r2SCAN+rVV10 gives the (11-20) facet of Rb4MgBr6 (R-3c, rhombohedral) a surface energy σ of 0.22 J/m².
r2SCAN meta-GGA predicts that Ba5Sb2O2 (C2/m) has a stabilisation energy of the self-trapped hole relative to the delocalised hole of 0.14 eV and a depth of the hole polaron level of 0.49 eV.
r2SCAN meta-GGA predicts that Ti6Al2C (P-3m1, trigonal) has a formation energy per atom of -0.47 eV per atom.
r2SCAN meta-GGA gives inverse perovskite Ba3PbO a crystallographic density Dx of 6.38 g/cm3, an energy relative to the most stable decomposition products of -55 meV atom⁻¹, an E_coh per atom of 3.95 eV per atom and a DOS at EF of 0.02 per eV per atom.
r2SCAN meta-GGA predicts that Y20MnSi11 (Amm2, orthorhombic) (remark: the magnetic order is undecided) has a magnetization M of 0.01 μB per atom.
r2SCAN+rVV10 gives the (130) facet of BiMg2O2(AsO4) (Cmcm, orthorhombic) a surface energy σ of 0.90 J/m².
r2SCAN meta-GGA predicts that a neutral In vacancy in HgIn2S4 (Fd-3m) (In-rich) has an E_f of 4.36 eV.
r2SCAN meta-GGA gives SrPdCu (Imma, orthorhombic) a formation energy per atom of -0.36 eV per atom.
r2SCAN meta-GGA gives HoRh2Sn (I4/mmm, tetragonal) (remark: 4f levels left out) a calculated E_gap of 0.00 eV.
HSEsol gives Mg4HgCd8Zn3Te16 (I-4, tetragonal) a volume of 32.5 Å3/atom.
HSE06 hybrid DFT gives K3GdI3Cl3 (R3) a calculated E_gap of 4.69 eV.
vdW-DF3-opt2 predicts that Tb2NCl2 (P-3m1) has a volume of 20.4 Å3/atom.
r2SCAN meta-GGA gives the (110) surface of Ru2MoAl (Fm-3m) a surface energy σ of 2.23 J/m².
PET-MAD gives the (0001) facet of Mg2B (P-3m1, trigonal) an E_ads(H2O, molecular) (MLIP energies and geometries) of -0.52 eV.
r2SCAN meta-GGA gives the (001) facet of BaCoSi2 (Pmmn, orthorhombic) (remark: on (001), with the saddle 0.63 eV below the gas) a kinetic barrier to dissociative adsorption of H2O gas with the r2SCAN meta-GGA of 0.00 eV.
r2SCAN meta-GGA gives the (10-12) surface of YRu2 (P63/mmc) (slab: large) an energy of fluorine adsorption with the regularized-restored SCAN (r²SCAN) functional of -2.661 eV.